Computed values

SevenNet-l3i5 (machine-learned potential) gives KLaO6Ti2 (Fm-3m, no. 225) (remark: without LO-TO splitting) a highest zone-center phonon frequency of 808 cm⁻¹.